Simulation summary

hexagonal palladium monotelluride was studied in LDA (VWN), where its DOS within ~0.4 eV of E$_{F}$ equals 0.525 states/eV per atom.
Within r2SCAN+SOC, Ta incorporated on the Nb sublattice in tetragonal Ba$_{3}$Nb$_{2}$S$_{7}$ (space group I4/mmm) (1 in every 4 substituted) is found to have a DOS within ~0.4 eV of E$_{F}$ of 0.258 states/eV per atom.
Within GGA-PBEsol, neutral Au on the La site in tetragonal AuGa$_{4}$La$_{2}$Pd$_{3}$ (space group P$\bar{4}$m2) (30 atoms per supercell) is found to have a DOS within ~0.4 eV of E$_{F}$ of 0.571 states/eV per atom.
A neutral Zn-on-Au antisite (site 5 of 5) in Au12AgZn3 (space group P4/mmm) (32-atom cell) was studied in HSE, where its DOS within ~0.4 eV of E$_{F}$ equals 0.240 states/eV per atom.
rhombohedral Al$_{4}$C$_{6}$Hf$_{2}$Zr (space group R$\bar{3}$m) was studied in DFT-LDA, where its DOS within ~0.4 eV of E$_{F}$ equals 0.138 states/eV per atom.
Within r2SCAN+D3(BJ)-ATM, rhombohedral GaMg$_{2}$ (space group R32) (remark: doubtful) is found to have a DOS within ~0.4 eV of E$_{F}$ of 0.333 states/eV per atom.
Within r2SCAN+D3(BJ), NbWS4 (space group P1) is found to have a DOS within ~0.4 eV of E$_{F}$ of 0.425 states/eV per atom.
Within GGA-PBEsol, a neutral interstitial H atom in tetragonal Ge$_{4}$La$_{2}$MnZn$_{3}$ (space group P$\bar{4}$m2) (30 atoms per supercell) is found to have a DOS within ~0.4 eV of E$_{F}$ of 0.393 states/eV per atom, a spin polarisation near the Fermi level of -33.98 %, a total spin magnetic moment of the cell of 9.009 μB and a maximum spin magnetic moment on a single atom of 3.109 μB.